First-principles data

chd adsorbed on Mo(110) precovered with 5.3 I per nm², 1.12 nm² cell, chd: 1,3-cyclohexadiene; rev-vdW-DF2 (remark: this method missed its lab check on clean surfaces; the layer rearranges into a higher form than its reference, and a lower one may exist); E_ads (negative if bound): -0.44 eV; ΔE_ads relative to the clean surface (positive = weaker adsorption): 2.23 eV
Ir(acac)(CO)₂ on the Ir(211) surface with a preadsorbed O coverage of 7.7 nm⁻², 1.82 nm² cell, acac: acetylacetonate; r²SCAN+rVV10//rev-vdW-DF2 (remark: the same calculation in rev-vdW-DF2 missed its lab check on clean surfaces; an adsorbed state may be short-lived; it may split as it lands); E_ads (negative if bound): -2.25 eV; ΔE_ads relative to the clean surface (positive = weaker adsorption): 2.84 eV
adsorbed H₂O on Ru(10-15) (cyclopentadienyl precoverage 1.8 nm⁻²), 1.69 nm² cell; rev-vdW-DF2 (remark: this method missed its lab check on clean surfaces); E_ads (negative if bound): -0.68 eV
WOF₄ adsorbed on (112)-oriented, Si-terminated tetragonal WSi₂ after prior adsorption of 7.2 H atoms/nm², 1.24 nm² cell; r²SCAN+rVV10//rev-vdW-DF2 (remark: the same calculation in rev-vdW-DF2 missed its lab check on clean surfaces); E_ads (negative if bound): -0.59 eV